Within r²SCAN, the CrB-type ScSi (111) surface is found to have a surface energy of 1.3 J/m².

Nd2Al3Ge (Pmm2) was studied in r²SCAN+rVV10, where its volume equals 23 Å³ per atom.

Within r²SCAN, orthorhombic LiMnSiO₄ (Cmcm, orthorhombic) is found to have a net magnetic moment of 0.0 μB per atom.

Within r²SCAN, hexagonal Mn₃Ga₉Ge (P6₃/mmc, hexagonal) is found to have a bulk modulus of 65 GPa.